DFT results

HSE06 ΔSCF on r²SCAN geometries predicts that an O atom (neighbours Ga at 1.86 Å (which has 4 O), In at 2.05 Å (5 O), Ga at 2.23 Å (5 O)) in amorphous oxide with a metal composition of In:Ga:Zn = 2:3:1 (sample 6, generated by quenching, no defect introduced) (remark: not checked against measurements; a learned potential made the glass) has a core-level O 1s binding-energy shift (relative to its element's mean in the defect-free film) of 0.12 eV.
HSE06 ΔSCF on r²SCAN+rVV10 geometries predicts that a C atom (in C5H5; bonded to H and 2 C; C-C 1.36 to 1.45 Å; one of 2 alike) of the adsorbed product of the step MgCp2 → Mg(C5H5)* + C5H5* on clean Ge(100)-p(2×2) surface with asymmetric dimers (adsorbate coverage of 0.78 per nm²) (remark: not checked against measurements; the product may have lower forms) has a core-level C 1s binding-energy shift (relative to C bonded to H, 2 C and Mg in gaseous MgCp2) of -1.09 eV.
ωB97M-V/SMD//B3LYP-D4 predicts that the silicon nitride cluster model Si(NH₂)₂F-NHSiH₃ in the second intermediate state of its Si–N bond-breaking reaction with aqueous HF₂⁻ (6 further explicit waters, etchant at 1 mol/L, associative path; at this point: adduct) has a Si-N Wiberg bond order (bond to the leaving group) of 0.62 and a Si-O Wiberg bond order (new bond) of 0.40.
r²SCAN+rVV10//rev-vdW-DF2 gives RuF5 adsorbed on Ru(0001) precovered with 11.8 F per nm² (1.02 nm² cell) (remark: the same calculation in rev-vdW-DF2 missed its lab check on clean surfaces; an adsorbed state may be short-lived) an adsorption energy (negative if bound) of -0.86 eV and a change in adsorption energy from the clean surface (positive if weaker) of 4.06 eV.
r²SCAN+rVV10 gives the etch step (*O)2SiF2 + Cl2(g) → (*O)SiClF2 + *OCl (Cl2 breaking the Si-O back bond) on α-quartz SiO₂(0001) slab with 9.7 F nm⁻² on the surface (simulation cell with a 1.44 nm² cross-section parallel to the surface) a length of the new Si-Cl bond in the product of 2.02 Å and a length of the new O-Cl bond in the product of 1.69 Å.
r²SCAN predicts that Ni on Al's site in luzonite Ga3AlAs4 in P-43m (an ordered alloy) has a distance from the Ni atom to its nearest neighbour, As (charge 0) of 2.35 Å, a displacement of the Ni atom from the lattice site (charge 0) of 0.01 Å, a distance from the Ni atom to its nearest neighbour, As (charge -1) of 2.33 Å, a displacement of the Ni atom from the lattice site (charge -1) of 0.14 Å, a distance from the Ni atom to its nearest neighbour, As (charge -2) of 2.31 Å and a displacement of the Ni atom from the lattice site (charge -2) of 0.01 Å.
rev-vdW-DF2 gives CH₃O on the Rh(111) surface at a hexafluoroacetylacetonate precoverage of 1.3 nm⁻² (1.57 nm² cell, hfac: hexafluoroacetylacetonate) (remark: this method missed its lab check on clean surfaces; the clean surface's cell may differ in width) a change in adsorption energy from the clean surface (positive if weaker) of -0.17 eV.
TASK on r²SCAN geometries gives GaN (P63mc) at a doping level of 1.2×10²¹ cm⁻³ (2.78% substitution of Ga by Zr) (neutral dopants in a periodic supercell, undoped r2SCAN lattice parameters, without SOC) (remark: not checked against measurements) a number of free electrons per dopant of 1.
HSE06 on r²SCAN+rVV10 geometries predicts that 2H-MoS₂ (space group P63/mmc) doped with 2.3×10²¹ cm⁻³ oxygen occupying 6.25% of the sulfur sites (layered bulk crystal, periodic neutral dopants, pristine r2SCAN+rVV10 cell, no SOC) (remark: this method missed its lab check; other states lie between the host-like edges) has a calculated change in the band gap on doping (between the host-like band edges) of 0.021 eV.
ωB97M-V//ωB97X-D3(BJ) gives the gas-phase dissociative electron attachment e⁻ + MgCp(iPr) → Mg(iPr)⁻ + Cp (remark: not checked against measurements) a thermochemical threshold energy at 0 K of 2.69 eV.
PBEsol ΔSCF on HSE06 geometries gives an N atom (bonded to 2 Al at 1.89 to 1.90 Å and 2 Ga at 1.96 to 1.97 Å; 3.2 Å from the defect's centre; 4.1 Å into the Al0.25Ga0.75N from the interface at the Ga face (0001) of Al0.25Ga0.75N) at an N vacancy (charge 0; spin moment 1 μB; 4.0 Å into the Al0.25Ga0.75N from the interface at the Ga face (0001) of Al0.25Ga0.75N) in a stack of Al₂O₃ layer on the (0001) surface of Al₀.₂₅Ga₀.₇₅N (remark: atoms' shifts narrowly missed their lab check; one small model of the interface; the glass has partly ordered; the mean of any spin-split line) a core-level N 1s binding-energy shift (relative to the mean line inside the Al0.25Ga0.75N without the defect) of -0.30 eV.
r²SCAN molecular dynamics predicts that the recoil ejection of HfF from the surface of fluorinated monoclinic HfO2(001), with 7.6 bridging F per nm², then modified (O replaced by 2 F: 0.9 per nm²) (kick along the outward normal to the group HfF as a whole with ligands that it shared with its neighbours, which has 5 Hf-O, 1 Hf-F and 1 F-Hf bonds to the surface and whose Hf lies 2.23 Å below the highest atom, 1.06 nm² cell at 0 K, one trajectory after a recoil of 27.05 eV, the departing fragment being the kicked atoms with any ligands that hung on them, less any that have broken away) has a force pulling the departing fragment back (at 10.11 fs) of 7.75 eV/Å, a force pulling the departing fragment back (at 21.42 fs) of 6.28 eV/Å, a force pulling the departing fragment back (at 33.62 fs) of 4.45 eV/Å, a force pulling the departing fragment back (at 45.36 fs) of 3.99 eV/Å, a force pulling the departing fragment back (at 58.73 fs) of 4.50 eV/Å and a force pulling the departing fragment back (at 72.89 fs) of 4.14 eV/Å.
HSE06 predicts that an O vacancy with added F near the interface of SiO₂ on Si₀.₅Ge₀.₅(001) strained to Si (0.3 Å from interface 1 on the Si₀.₅Ge₀.₅ side) (remark: one site in one model; this method missed its lab check) has an isotropic Si-29 hyperfine coupling of the atom with the most spin (charge state 0) of -398.6 MHz.
HSE06-D3(BJ)//r²SCAN+rVV10 predicts that the reaction Si2H6(g) → SiH3* + SiH3* (dissociative adsorption; SiH3 goes to the Ge atom and SiH3 to the Sn atom) at neighbouring atoms of two dimers in one row (bare Ge and bare Sn) on otherwise H-terminated Ge(001)-(2×1) (cell cross-section 2.56 nm² parallel to the surface) (remark: not checked against measurements) has an adsorption energy before reaction (negative if bound) of -0.66 eV and a reaction energy (from the separated reactants to the product) of -2.21 eV.
transition-state theory on rev-vdW-DF2//r²SCAN+rVV10 gives the reaction O-H* + GaCl3 → O-GaCl2* + HCl (first ligand exchange) on OH-terminated amorphous InGaZnO₄ (6.9 OH nm⁻²) (calculated in a cell of 1.16 square nanometers) (remark: r2SCAN+rVV10 missed its lab check on barriers; one patch of a glass that a learned potential made; the products lie above the transition state) a log10 of the rate constant of crossing the barrier in s⁻¹ (from the adsorbed state, 100 °C) of -2.5, a log10 of the rate constant of crossing the barrier in s⁻¹ (from the adsorbed state, 200 °C) of 0.7, a log10 of the rate constant of crossing the barrier in s⁻¹ (from the adsorbed state, 300 °C) of 2.8 and a log10 of the rate constant of crossing the barrier in s⁻¹ (from the adsorbed state, 400 °C) of 4.2.
r²SCAN predicts that an O atom (bonded to 3 In and 1 Zn; 3.04 Å from the defect) at an O vacancy (charge +2; the missing O was bonded to 2 In and 1 Zn; nearest metals Zn at 1.9 Å, In at 1.9 Å, In at 2.3 Å, In at 3.1 Å and In at 3.2 Å) in amorphous oxide with a metal composition of In:Ga:Zn = 4:1:1 (remark: such values missed their lab check; a learned potential made the glass; the sign means little, as η is near 1) has a quadrupole coupling C_Q of ¹⁷O of -3.00 MHz and a field-gradient asymmetry η of 0.94.
HSE06 gives Al on Ge's site next to Ga on Ge's site in rutile GeO2 in P42/mnm (charge 0, spin 1, about Cs symmetry, nucleus: Ge with 6 O at 1.83 to 1.95 Å, 1.95 Å from the atom with the most spin) (remark: the isotropic part lacks core polarization) an isotropic ⁷³Ge hyperfine coupling a of 4.38 MHz and an axial ⁷³Ge hyperfine coupling b (A∥ = a + 2b) of 0.15 MHz.
HSE06 gives a Zn-on-Cd substitution in cubic cadmium telluride an only stable charge of 0.00 e.
r²SCAN+rVV10 gives the etch step (*Si)(*SiH)2SiF + H2O2(g) → (*SiH)2SiF(OH) + *Si(OH) (H2O2 breaking the Si-Si back bond) on hydrogen-terminated silicon (110) with one Si-H bond per top-layer atom (computational cell spanning 1.25 nm² in the surface plane) a zero-point correction to the reaction energy (from the separated reactants to the product) of 0.05 eV.
LAK on r²SCAN geometries gives an O atom (bonded to 3 In; 3.73 Å from the defect) at interstitial H (charge +1; as a hydroxyl; nearest metals In at 2.3 Å, In at 2.5 Å, In at 2.8 Å, In at 2.8 Å and In at 2.8 Å) in amorphous indium-gallium oxide (2:1 In:Ga) (remark: such values missed their lab check; a learned potential made the glass; the sign means little, as η is near 1) a quadrupole coupling C_Q of ¹⁷O of 4.15 MHz.
r²SCAN+rVV10 gives a 4-atom Co cluster on bare GaN(10-10) (lowest form found, unreacted with the surface) (remark: this method missed its lab check; the intact adatom is only metastable; the flat form isn't level) a binding energy per atom against isolated adatoms (positive if bound) of 0.63 eV and an energy to detach one atom as an isolated adatom of 0.83 eV.
r²SCAN with half a core hole gives an O atom (of a hydroxyl; neighbours Ga at 2.00 Å (which has 5 O), Zn at 2.04 Å (4 O), In at 2.35 Å (6 O); H at 0.974 Å; 0.97 Å from the defect) at interstitial H (charge +1; as a hydroxyl; nearest metals Ga at 2.4 Å, In at 2.5 Å, Zn at 2.6 Å, Zn at 2.7 Å and In at 3.2 Å) in amorphous oxide with a metal composition of In:Ga:Zn = 2:1:3 (broadening of 1 eV, energy axis shifted so the ZnO peak matches experiment) (remark: not checked against measurements; a learned potential made the glass; includes a lasting rearrangement of the glass) a peak cross-section of the O K-edge absorption (1st of 4 peaks) of 1.01 Mb, a peak cross-section of the O K-edge absorption (2nd of 4 peaks) of 0.96 Mb, a peak cross-section of the O K-edge absorption (3rd of 4 peaks) of 0.95 Mb and a peak cross-section of the O K-edge absorption (4th of 4 peaks) of 0.91 Mb.
spin-polarized r²SCAN+rVV10 on geometries relaxed without spin gives an orthorhombic (Pca2_1) HfO₂(001) ferroelectric capacitor with Ti-terminated TiN(111) electrodes at zero bias (8 cation planes thick, rock-salt TiN strained to fit the film, abrupt single-domain model, polarization counted from cubic fluorite, with 1/2 F added for each outermost cation at its top interface, polarized toward the top interface) (remark: the same calculation in HSE06 missed its lab check) an electron barrier (interface that the polarization points away from) of 1.03 eV, an electron barrier (interface that the polarization points toward) of 0.76 eV, a hole barrier (interface that the polarization points away from) of 3.93 eV and a hole barrier (interface that the polarization points toward) of 4.19 eV.
r²SCAN on r²SCAN+rVV10 geometries gives a surface N atom (bonded to 4 Si; 1.9 Å below the adsorbate-free surface's top heavy atom) beside intact adsorbed acetic acid on bare β-Si₃N₄ (101̄0) surface (adsorbate coverage of 0.76 per nm²) (remark: at best metastable, as a reacted form is lower; a bond of the surface opens) a Bader charge of N (ground state) of -2.29 e and a Bader charge of N (with the core hole, counting its charge) of -1.75 e.